{"formula": "CF₃ adsorbed on single-layer MoS₂ without a substrate", "case": "non-dissociative adsorption, θ = 0.72 nm⁻²", "xc": "r²SCAN+rVV10", "remark": "not checked against measurements", "E_ads (negative for stable adsorption) [eV]": -0.25}
{"formula": "tricarbonyl(1,3-cyclohexadiene)ruthenium adsorbed on TiN(111), with a full layer of NH in the places of the next N", "case": "coverage 1.08 per nm², intact", "xc": "vdW-DF2", "remark": "not checked against measurements; an idealized termination", "E_ads (negative for stable adsorption) [eV]": -0.57}
{"formula": "AlN(0001) with three F for every four top Al atoms and adsorbed HF", "case": "non-dissociative adsorption, θ = 1.00 nm⁻²", "xc": "ωB97M-V//r²SCAN+rVV10", "remark": "not checked against measurements; partly dissociated, with a bond stretched by over 18%; the slab has an unscreened polarization field; a bond of the surface opens", "E_ads (negative for stable adsorption) [eV]": -1.48}
{"formula": "N2O adsorbed on bare Si0.5Ge0.5(100), with buckled dimers (p(2×2))", "case": "coverage 0.82 per nm², intact", "xc": "RPBE-D3//r²SCAN+rVV10", "remark": "the same calculation in r2SCAN+rVV10 missed its lab check; one random arrangement of the alloy; at best metastable, as a reacted form is lower in r2SCAN+rVV10", "E_ads (negative for stable adsorption) [eV]": -0.07}